First-principles data

compound, symmetry, case, functional, remark, enthalpy of formation [eV atom⁻¹]
ZrTiS4, P-4m2, -, PBE, -, -1.13
trigonal CdS5SeZn5, "P3m1, No. 156", -, PET-OMat-S (machine-learned potential), -, -0.75
cubic AuSn3, "Pm-3m, No. 221", -, PBEsol, -, 0.03
In2CO, R3m, -, WC, doubtful: it includes the strain energy of another functional's geometry, -0.07
Sr2SnTiO6, P4/mmm, started as P4/mmm, r2SCAN+rVV10, doubtful: it includes the strain energy of another functional's geometry, -3.06
monoclinic AgCl4Ga, "C2/m, No. 12", -, LDA, doubtful: it includes the strain energy of another functional's geometry, -0.98
orthorhombic ordered Ga0.5Al0.5P, "Pmc21, No. 26", -, PBEsol, -, -0.48
Cd2HgS2Se, P3m1, -, PET-OMAD-S (machine-learned potential), -, -0.46